Computed values

ωB97M-V//r2SCAN+rVV10 run on AlMe3 adsorbed on fluorinated α-Al2O3(0001), with 5.1 terminal F and 5.1 bridging F per nm², undissociated, 0.73 molecules/nm² (remark: not checked against measurements; partly dissociated, with a bond stretched by over 18%; at best metastable, as a reacted form is lower in r2SCAN+rVV10) finished: adsorption energy referenced to ½ (AlMe3)2 = -1.21 eV
r2SCAN+rVV10 run on free-standing 2H-WS2 monolayer with Nb at the S site (remark: not checked against measurements) finished: neutral defect formation energy referenced to bcc Nb and α-S = 4.60 eV
r2SCAN+rVV10 run on EtOH adsorbed on Si(100)-(2×1), with one NH2 and one H on each dimer, and every NH2 on the same side of the row, undissociated, 0.85 molecules/nm² (remark: not checked against measurements) finished: adsorption energy (negative if bound) = -0.64 eV
transition-state theory on HSE06-D3(BJ)//r2SCAN+rVV10 run on SiOCH, modeled as methylated amorphous SiO2 with 2.8 Si-CH3 and 1.4 OH per nm², 1-hexyne adsorbed, lateral cell area 1.45 nm², under 10 Pa of gas (remark: not checked against measurements; one patch of a glass that a learned potential made; the slab may have a lower form) finished: base-10 logarithm of the equilibrium fractional coverage of the intact adsorbate at 250 °C, without reactions = -5.5
ωB97X-D3(BJ) run on gaseous SnF4(NHMe2)⁺, doublet, in loosely held pieces, cation of: (dimethylamine)tetrafluorotin finished: vibrational zero-point energy = 2.710 eV
RPBE on rescaled rev-vdW-DF2 geometries run on substitutional O at a lattice site 2.0 Å below the ferromagnetic Ni(111) surface, O shifts off the site during geometry optimization (remark: the same calculation in rev-vdW-DF2 missed its lab check on pure metals; metastable, as the impurity lies over 1 eV lower away from the site) finished: substitution energy E_sub with μ_O = E(H2O) − E(H2) in the gas phase and μ_Ni from FM bulk Ni = 3.12 eV, segregation energy relative to the equivalent site 4.0 Å below the surface (negative if this site is favored) = -0.23 eV
PBEsol run on wurtzite ZnO with Se on 2.08% of the anion sites, stress-free, Zn48O47Se cell, single domain (remark: the same calculation in r2SCAN+rVV10 missed its lab check; the gap is narrow, which makes responses unsure) finished: piezoelectric charge constant d33 = 11.7 pm/V, piezoelectric charge constant d31 = -5.9 pm/V, piezoelectric charge constant d15 = -13.6 pm/V, clamped-film piezoelectric coefficient d33,f along c = 5.80 pm/V
PBE0-D3(BJ) run on gas-phase reaction ZnCl(NHiPr) → ZnCl(NH2) + propene (remark: not checked against measurements) finished: enthalpy of reaction at 298 K = 74.1 kJ/mol, ΔS(298 K, 1 bar) for the reaction = 170 J/(mol K)
LAK on r2SCAN geometries run on amorphous indium gallium oxide with an atomic In:Ga ratio of 1:2, O atom (neighbours Ga at 1.92 Å (which has 5 O), In at 2.12 Å (6 O), In at 2.12 Å (4 O); 4.43 Å from the defect) at an O vacancy holding one H (charge 0; as H on metal; the missing O was bonded to 1 In and 2 Ga; nearest metals Ga at 1.6 Å, Ga at 1.7 Å, In at 2.9 Å, Ga at 3.1 Å and Ga at 3.2 Å) (remark: a learned potential made the glass; this form is never the stable one in HSE06) finished: s contribution to the local spin moment in the PAW sphere = 0.006 electrons, p contribution to the atom's net spin in its projector augmented-wave (PAW) sphere = 0.058 electrons
transition-state theory on HSE06-D3(BJ)//r2SCAN+rVV10 run on W native oxide, modeled as a-WO3 with 4.1 OH/nm², reaction O-H* + HfCl4 → O-HfCl3* + HCl at a full inhibitor layer of acetic acid (bound by AcOH + OH* → C2H3O2* + H2O; 3.4 per nm²), less one molecule per cell,, lateral cell area 1.46 nm², under 10 Pa of gas (remark: not checked against measurements; one patch of a glass that a learned potential made; with estimated vibrations) finished: log10(k_rev/s⁻¹) at 250 °C = 12.3, decadic logarithm of the reaction probability per incident molecule at 250 °C = -0.3
rev-vdW-DF2 run on W(CH3)4* dissociation to W(CH3)3* + CH3* on Si-terminated WSi2(112) (tetragonal phase) (remark: this method puts whole depositions too far uphill) finished: reaction energy relative to isolated adsorbed species, without coadsorbate interactions = -1.14 eV
r2SCAN+rVV10//rev-vdW-DF2 run on CH2CO_ads on ruthenium (0001) (remark: the same calculation in rev-vdW-DF2 missed its lab check on binding energies) finished: G_ads (harmonic), 10 Pa, 200 °C = -1.01 eV, G_ads (harmonic), 10 Pa, 300 °C = -0.74 eV, G_ads (harmonic), 10 Pa, 400 °C = -0.47 eV